Simulation summary

Formula & Symmetry & System & Functional & Result \\
\hline
Al$_{6}$Cu$_{2}$Rh & P2/m & - & GGA-PBEsol & average DOS within approximately ±0.2 eV of the Fermi level 0.318 states/eV per atom \\
ZnHgCoCr & P4mm & P = 8 GPa & GGA-PBEsol & average DOS within approximately ±0.2 eV of the Fermi level 0.521 states/eV per atom; Fermi-surface average of v$_{F}$ 3.008 10⁵ m/s; spin polarization near E$_{F}$ -14.49 %; maximum spin magnetic moment on a single atom 3.067 μB \\
eta2-CuAl & - & - & r²SCAN & average DOS within approximately ±0.2 eV of the Fermi level 0.201 states/eV per atom \\
Ti2NbAl5 & Pmm2 & -1% biaxial strain in the (100) plane & WC & average DOS within approximately ±0.2 eV of the Fermi level 0.488 states/eV per atom \\